* Sc₅AsS₅ (space group C2/m): hybrid DFT (HSE06) calculated energy band gap 0.00 eV
* BaMnSn₂F₈ (space group P-1): hybrid DFT (HSE06) calculated energy band gap 4.52 eV
* SrSnF₄ (space group P4/nmm): GW (G₀W₀@r²SCAN) calculated energy band gap 5.73 eV
* Yb-124 (Ba₂YbCu₄O₈): DFT (r2SCAN) calculated energy band gap 0.00 eV